First-principles data

- a-GaZnO (Ga:Zn = 2:1), O atom (bonded to 3 Ga; to 4 Ga without the defect; 3.99 Å from the defect) at an O vacancy holding one H (charge -1; as H on metal; the missing O was bonded to 2 Ga and 1 Zn; nearest metals Ga at 1.7 Å, Zn at 2.0 Å, Ga at 2.5 Å, Zn at 3.0 Å and Ga at 3.1 Å): r2SCAN (remark: not checked against measurements; a learned potential made the glass; metals trap two of the electrons; without the cell's charged background, about 0.2 eV higher per unit of positive charge; with the core hole its sign may differ) O 1s BE shift (initial state only) vs. mean O BE of the defect-free film 0.20 eV, initial-state O 1s core-level binding energy shift relative to the same atom in the defect-free structure 0.55 eV
- In-Ga-Zn oxide (amorphous, 3:2:1 metal atomic ratio), O atom (bonded to 2 Ga and 1 Zn; 2.70 Å from the defect) at interstitial H (charge -1; as H on metal; nearest metals Ga at 1.7 Å, Ga at 1.9 Å, Ga at 2.8 Å, Ga at 2.9 Å and In at 3.3 Å): r2SCAN (remark: not checked against measurements; a learned potential made the glass; usually not the lowest form at this charge; without the cell's charged background, about 0.2 eV higher per unit of positive charge; with the core hole its sign may differ) O 1s BE shift (initial state only) vs. mean O BE of the defect-free film -0.12 eV, initial-state O 1s core-level binding energy shift relative to the same atom in the defect-free structure -0.09 eV
- a-InZnO (In:Zn = 1:2), O atom (bonded to 3 In and 1 Zn; to 4 In without the defect; 2.86 Å from the defect) at interstitial H (charge +1; as a hydroxyl; nearest metals Zn at 2.3 Å, In at 2.7 Å, Zn at 2.8 Å, In at 2.9 Å and Zn at 3.0 Å): r2SCAN (remark: not checked against measurements; a learned potential made the glass; includes a lasting rearrangement of the glass; without the cell's charged background, about 0.2 eV higher per unit of positive charge; with the core hole its sign may differ) O 1s BE shift (initial state only) vs. mean O BE of the defect-free film 0.04 eV, initial-state O 1s core-level binding energy shift relative to the same atom in the defect-free structure -0.07 eV
- a-GaZnO (Ga:Zn = 1:1), O atom (bonded to 3 Ga; 3.62 Å from the defect) at interstitial H (charge +1; as a hydroxyl; nearest metals Ga at 2.4 Å, Zn at 2.4 Å, Ga at 3.0 Å, Zn at 3.1 Å and Zn at 3.5 Å): r2SCAN (remark: not checked against measurements; a learned potential made the glass; without the cell's charged background, about 0.2 eV higher per unit of positive charge; with the core hole its sign may differ) O 1s BE shift (initial state only) vs. mean O BE of the defect-free film 0.17 eV, initial-state O 1s core-level binding energy shift relative to the same atom in the defect-free structure 0.24 eV